First-principles data

- SiFCH3* → SiCH3* + F* on Pt(111): optB88-vdW//rev-vdW-DF2 (remark: not checked against measurements) reaction energy (each species adsorbed separately) 1.61 eV
- 3/4-ML F-covered GaN(0001) (ML = one F per top Ga), ligand transfer F* + AlCl(CH3)2 → CH3* + AlFCl(CH3), which hands CH3 to a top Ga atom (originally bonded to 3 N and 3 F), 1.40 nm² cell: rev-vdW-DF2//r2SCAN+rVV10 (remark: not checked against measurements; the polar slab has an unscreened field) reaction energy (from the separated reactants to the adsorbed products, before desorption) -3.92 eV, reaction energy (from the separated reactants to the separated products, in the surface's lowest form found) -1.05 eV
- silicon (100) surface in the 2×1 reconstruction with one fluorine atom at each end of every dimer, etch step (*Si)2CF2 + HF(g) → (*Si)CHF2 + *SiF (HF breaking the C-Si back bond; once the site has reacted with 1 F2; C in place of the reacting Si atom), 1.18 nm² cell: rev-vdW-DF2//r2SCAN+rVV10 (remark: not checked against measurements) reaction energy (from the separated reactants to the product, at the best site found) -1.13 eV
- reaction cyclo[CH2CH2CHCHCH]* → CpH* + H* on Mo/Si-terminated tetragonal MoSi2(110): rev-vdW-DF2 (remark: not checked against measurements) reaction energy (each species adsorbed separately) -0.03 eV
- reaction Ir(C2H4)2(Cp)* → Ir(cyclo[CCHCHCHCH])(C2H4)2* + H* on Si-terminated IrSi(011) (axes b < a < c): rev-vdW-DF2 (remark: this method puts whole depositions too far uphill; an adsorbate's ring lies on the surface, and has nearly left its metal) reaction energy (each species adsorbed separately) -0.80 eV
- α-cristobalite SiO2(101) with 4.9 single Si-OH groups per nm², etch step (*O)2SiF2 + HF(g) + NH3(g) → (*O)SiF3 + *OH + NH3(g) (HF breaking the Si-O back bond, with NH3 as the proton's relay; once the site has reacted with 1 HF), 1.63 nm² cell: RPBE//r2SCAN+rVV10 (remark: not checked against measurements) reaction energy (from the separated reactants to the separated products) -0.03 eV, reaction energy (from the separated reactants to the separated products, at the best site found) -0.29 eV, reaction energy (from the separated reactants to the adsorbed products, before desorption) -0.42 eV, desorption energy of the gaseous product 0.39 eV
- dissociation of adsorbed SiH4 into adsorbed SiH3 and adsorbed H on Ni-terminated δ-Ni2Si(100), axes ordered b < a < c, at a CH2CHCH2 precoverage of 2.9 nm⁻², 1.05 nm² cell: r2SCAN+rVV10//rev-vdW-DF2 (remark: not checked against measurements; the layer rearranges into a higher form than its reference, and a lower one may exist) reaction energy (each species adsorbed separately) -0.17 eV
- a-SiCN:H with 21 at.% H (modeled as Si46N32C26H28), reaction Si-H + HBr → Si-Br + H2 of one molecule with one Si-H bond, at one 1.5 Å bond picked as typical, with the attacked Si bonded to H at 1.50, C at 1.78, C at 1.82 and C at 1.97 Å, and the leaving H to 1 Si: rev-vdW-DF2 on r2SCAN+rVV10 geometries (remark: the same calculation in r2SCAN+rVV10 missed its lab check on reaction energies; the glass is a bond-switching model; this glass's gap and easiest reactions may be those of defects) reaction energy (from the free gas and the empty glass, with the by-product removed to the gas, negative if favourable) -0.90 eV